Calculated properties

S at the coincidence interface of Mo(001) with TiN(001), substituting on the most open Mo site, one solute atom per 0.79 nm², matched at 8:9 surface cells, rotated by 45°, TiN strained by -0.7% and -0.7% | r2SCAN (remark: not checked against measurements; an idealized interface, with no sites tried inside the TiN) | E_seg relative to a substitutional site in bulk Mo (negative if bound): -1.47 eV
Mo (bcc) sigma-5 (310)[001] symmetric tilt boundary containing Nb, one solute per 0.78 nm² of boundary area | RPBE (remark: the same calculation in r2SCAN missed its lab check) | lowest segregation energy, referenced to a substitutional site in bulk Mo (negative values favour segregation): -0.07 eV